| compound | symmetry | system | theory | theoretical band gap [eV] | experiment |
|---|---|---|---|---|---|
| BiAlO2S | P4mm | - | LMBJ | 3.23 | - |
| Cd4Zn4S5Se3 | R3m | using the Mg4Zn4S5Se3 cell parameters | HSE06 hybrid DFT | 1.84 | - |
| RuNi2Zn3 | P4/mmm | - | DFT (PBEsol) | 0.00 | - |
| Cd4S3Te | Cm | under uniaxial strain of -0.5% in the [100] direction | HSE06 hybrid DFT | 1.31 | - |
| HgIn4P4Se | R3m | - | r2SCAN meta-GGA | 0.64 | - |
| K4Na2AsBi | P-6m2 | - | r2SCAN+rVV10 | 0.37 | - |
| MgHfIrGa | F-43m | - | HSE06 hybrid DFT | 0.00 | - |
| Ta2V2CN | P3m1 | using the Ta2Nb2CN cell parameters | HSE06 hybrid DFT | 0.00 | - |
| HfSi4C5 | Cm | using the GeSi4C5 cell parameters | HSE06 hybrid DFT | 0.00 | - |
| silver zinc bromide (Ag2ZnBr4) | I-4 | - | LAK | 2.59 | - |
| La2CoNiO6 | R-3 | - | HSEsol | 1.71 | - |
| zirconium titanium arsenide (ZrTiAs2) | P-3m1 | - | HSE06 hybrid DFT | 0.00 | - |
| LaPd2Al | Pmmn | - | HSE12s+SOC | 0.00 | - |
| HgZn3Te4 | Pmm2 | - | HSE12 | 1.76 | - |
| InGaPSb | Pmm2 | - | HISS | 0.95 | - |
| intermetallic Nb2RuMo | Pmmm | - | LAK | 0.00 | - |
| intermetallic La2CoSn | R3m | - | r2SCAN+SOC | 0.00 | - |
| Sn2Ge5Si | P3m1 | under uniaxial strain of -1.5% in the [0001] direction | HSE06 hybrid DFT | 0.00 | - |
| CaAg2GeS4 | I222 | +0.75% uniaxial strain along [100] | HSE06 hybrid DFT | 1.26 | - |
| 4H-ZnS | - | +1% [0001] uniaxial strain, lateral dimensions fixed | DFT-LDA | 2.12 | unstrained ZnS (4H, P63mc): band gap = 3.85 eV |
| Sn5Ge3Si2 | Cm | - | HSE06 hybrid DFT | 0.42 | - |
| OsSi4P4 | P1 | +1.5% uniaxial strain along [010] | HISS | 2.49 | - |
| In2Ga2As3Sb | Amm2 | - | HSE03 | 0.00 | - |
| Cd4SnSiO8 | I-4 | - | r2SCAN meta-GGA | 1.58 | - |